Compound & Case & Method & Remark & Reaction energy (from the separated reactants to the adsorbed products) [eV] \\
\hline
clean (110) facet of Mo & reaction Al(iBu)3 → Al(iBu)2* + iBu* (Al(iBu)3 = triisobutylaluminium), lateral cell area: 1.54 nm² & r2SCAN+rVV10 & not checked against measurements & -3.68 \\